{"formula": "Pb6O4(BO3)(NO3)", "sg": "Pmmn", "case": "(011) facet, top layer O, then O", "xc": "r²SCAN+rVV10", "occupied surface-state energy referenced to the valence band top [eV]": 0.19, "half the trace of the surface stress tensor (tensile positive) [N/m]": -0.1}
{"formula": "krauskopfite (BaSi2O4(OH)2·2H2O)", "case": "(010) facet, top layer H (out of OH), then O, H, O (out of OH) and H", "xc": "r2SCAN", "occupied surface-state energy referenced to the valence band top [eV]": 0.17, "lowest empty surface level below the bottom of the conduction band [eV]": 0.17, "half the trace of the surface stress tensor (tensile positive) [N/m]": 0.6}
{"formula": "ZnP4O11 (zinc ultraphosphate)", "sg": "P-1", "case": "(010) facet, top layer half a plane of O, then O, half a plane of O and P2O2", "xc": "r2SCAN", "occupied surface-state energy referenced to the valence band top [eV]": 1.16, "half the trace of the surface stress tensor (tensile positive) [N/m]": 0.4}
{"formula": "hexagonal perovskite Ba3Cr2WO9 (10-10) surface", "case": "top layer 2 O, then Ba2Cr2O2", "xc": "r²SCAN+U", "occupied surface-state energy referenced to the valence band top [eV]": 0.48, "half the trace of the surface stress tensor (tensile positive) [N/m]": 0.0}
{"formula": "CuC4N2H4Cl2", "sg": "C2/m", "case": "(20-1) surface, ending in 2 H over 2 C", "xc": "r²SCAN+rVV10", "occupied surface-state energy referenced to the valence band top [eV]": 0.12, "half the trace of the surface stress tensor (tensile positive) [N/m]": 0.1}
{"formula": "La3AgSiS7 (11-20) surface", "sg": "P63", "case": "top layer half a plane of Ag2Si2S2, then S", "xc": "r2SCAN", "occupied surface-state energy referenced to the valence band top [eV]": 0.39, "half the trace of the surface stress tensor (tensile positive) [N/m]": 0.5}
{"formula": "LaTiSbO6", "sg": "P312", "case": "(2-1-12) surface, ending in O over 2 O", "xc": "r2SCAN", "occupied surface-state energy referenced to the valence band top [eV]": 0.71, "half the trace of the surface stress tensor (tensile positive) [N/m]": 1.2}
{"formula": "X2-erbium oxyorthosilicate (10-1) surface", "case": "top layer O, then O and Er", "xc": "r2SCAN", "remark": "4f levels left out", "occupied surface-state energy referenced to the valence band top [eV]": 0.45, "lowest empty surface level below the bottom of the conduction band [eV]": 0.21, "half the trace of the surface stress tensor (tensile positive) [N/m]": 0.9}
{"formula": "cubic barium metastannate (110) surface", "sg": "Pm-3m", "case": "top layer half a plane of O, then BaSnO", "xc": "r2SCAN", "occupied surface-state energy referenced to the valence band top [eV]": 0.43, "half the trace of the surface stress tensor (tensile positive) [N/m]": 0.0}
{"formula": "MnSn2NbO8 (100) surface", "sg": "Cmmm", "case": "top layer 2 O, then MnSn2NbO4", "xc": "r²SCAN+U", "occupied surface-state energy referenced to the valence band top [eV]": 0.47, "half the trace of the surface stress tensor (tensile positive) [N/m]": 0.2}
{"formula": "MnGe(BO3)2 (01-12) surface", "sg": "R-3", "case": "top layer B, then O", "xc": "r²SCAN+U", "occupied surface-state energy referenced to the valence band top [eV]": 0.37, "lowest empty surface level below the bottom of the conduction band [eV]": 0.38, "half the trace of the surface stress tensor (tensile positive) [N/m]": 1.7}
{"formula": "Rb2AgNbS4", "sg": "Fddd", "case": "(010) surface, ending in 2 S over Rb2AgNb", "xc": "r²SCAN+rVV10", "occupied surface-state energy referenced to the valence band top [eV]": 0.55, "lowest empty surface level below the bottom of the conduction band [eV]": 0.11, "half the trace of the surface stress tensor (tensile positive) [N/m]": -0.2}
{"formula": "Ca2InNbO6", "sg": "P21/c", "case": "(10-1) surface, ending in O over O, O and Ca", "xc": "r2SCAN", "occupied surface-state energy referenced to the valence band top [eV]": 0.72, "lowest empty surface level below the bottom of the conduction band [eV]": 0.11, "half the trace of the surface stress tensor (tensile positive) [N/m]": 2.6}
{"formula": "Sr2CoWO6 (strontium cobalt tungstate)", "sg": "P-1", "case": "(01-2) facet, top layer O, then O", "xc": "r²SCAN+U", "occupied surface-state energy referenced to the valence band top [eV]": 0.24, "half the trace of the surface stress tensor (tensile positive) [N/m]": 0.4}
{"formula": "monoclinic dibarium magnesium disilicate (010) surface", "case": "top layer 2 Ba, then 2 O", "xc": "r2SCAN", "occupied surface-state energy referenced to the valence band top [eV]": 0.20, "half the trace of the surface stress tensor (tensile positive) [N/m]": 0.0}
{"formula": "Y2NiMnO6 (yttrium nickel manganite)", "sg": "P21/c", "case": "(111) facet, top layer 3 O, then O", "xc": "r²SCAN+U", "occupied surface-state energy referenced to the valence band top [eV]": 0.47, "lowest empty surface level below the bottom of the conduction band [eV]": 0.51, "half the trace of the surface stress tensor (tensile positive) [N/m]": 1.3}
{"formula": "Rb2CoF4", "sg": "I4/mmm", "case": "(100) surface, ending in Rb2CoF4 over Rb2CoF4", "xc": "r²SCAN+U", "occupied surface-state energy referenced to the valence band top [eV]": 0.11, "half the trace of the surface stress tensor (tensile positive) [N/m]": 0.7}
{"formula": "GdAlO3", "sg": "R-3c", "case": "(11-20) surface, ending in 2 O over O", "xc": "r2SCAN", "occupied surface-state energy referenced to the valence band top [eV]": 0.32, "half the trace of the surface stress tensor (tensile positive) [N/m]": 2.6}
{"formula": "Mg4B6O13", "sg": "I-43m", "case": "(110) surface, ending in half a plane of B over 2 O", "xc": "r2SCAN", "occupied surface-state energy referenced to the valence band top [eV]": 0.39, "half the trace of the surface stress tensor (tensile positive) [N/m]": 0.0}
{"formula": "InAlP2", "sg": "I-42d", "case": "(101) surface, ending in half a plane of P over In", "xc": "r2SCAN", "occupied surface-state energy referenced to the valence band top [eV]": 0.28, "lowest empty surface level below the bottom of the conduction band [eV]": 0.23, "half the trace of the surface stress tensor (tensile positive) [N/m]": 1.9}
{"formula": "HfZrO4 (hafnium zirconate)", "sg": "P-1", "case": "(111) facet, top layer O, then O and O", "xc": "r2SCAN", "occupied surface-state energy referenced to the valence band top [eV]": 0.40, "half the trace of the surface stress tensor (tensile positive) [N/m]": 3.2}
{"formula": "HoVO4", "sg": "I41/amd", "case": "(100) surface, ending in O over HoVO2", "xc": "r2SCAN", "remark": "4f levels left out", "occupied surface-state energy referenced to the valence band top [eV]": 0.40, "half the trace of the surface stress tensor (tensile positive) [N/m]": 1.5}
{"formula": "BaSi2O5", "sg": "C2/c", "case": "(001) surface, ending in half a plane of Ba over O", "xc": "r2SCAN", "occupied surface-state energy referenced to the valence band top [eV]": 0.39, "lowest empty surface level below the bottom of the conduction band [eV]": 0.97, "half the trace of the surface stress tensor (tensile positive) [N/m]": -0.3}
{"formula": "Sc2(HPO3)3 (11-22) surface", "sg": "P63/m", "case": "top layer H (out of H2O2), then O, O (out of PO), HO (out of HPO), Sc2PO, O, P (out of HPO), P (out of PO), HO2 (out of H2O2) and 2 O", "xc": "r2SCAN", "occupied surface-state energy referenced to the valence band top [eV]": 0.51, "lowest empty surface level below the bottom of the conduction band [eV]": 0.16, "half the trace of the surface stress tensor (tensile positive) [N/m]": 0.1}